RPBE run on B diffusion along the Σ9 (114)[1-10] symmetric tilt grain boundary in bcc Mo (remark: the same calculation in r2SCAN missed its lab check) finished: Ea along [1-10], with any defect formation energy included = 1.82 eV, Ea along [22-1], with any defect formation energy included = 3.30 eV, activation energy in the easiest direction minus the bulk value = 0.62 eV, activation energy in the easiest direction minus the bulk value, plus the segregation energy = -2.57 eV
r²SCAN with semicore states run on a-GaZnO (Ga:Zn = 1:5), Zn atom (bonded to 5 O at 1.96 to 2.37 Å), defect-free, melt-quenched sample 3 (remark: such values missed their lab check; a learned potential made the glass) finished: ⁶⁷Zn C_Q = -10.5 MHz
r2SCAN meta-GGA run on amorphous In-Ga-Zn oxide (In:Ga:Zn = 2:1:2), O atom (bonded to 1 In, 1 Ga and 1 Zn; 2.83 Å from the defect) at an O vacancy holding one H (charge +1; as H on metal; the missing O was bonded to 1 In, 1 Ga and 1 Zn; nearest metals Ga at 1.9 Å, Zn at 2.2 Å, Zn at 2.7 Å, In at 3.0 Å and Ga at 3.7 Å) (remark: such values missed their lab check; a learned potential made the glass) finished: C_Q(¹⁷O) = 5.54 MHz, quadrupole asymmetry parameter η = 0.51
r2SCAN meta-GGA run on ruthenium(IV) oxide (RuO2) [P42/mnm], interstitial F (F_i), p(HF) = p(H2) = 1 bar, assuming no compound formation (remark: not checked against measurements; run without spin, though r2SCAN would give the crystal moments) finished: log₁₀ solubility of F (F/host atomic ratio) at 100 °C = -65.4, log₁₀ solubility of F (F/host atomic ratio) at 400 °C = -38.1, log₁₀ solubility of F (F/host atomic ratio) at 800 °C = -25.3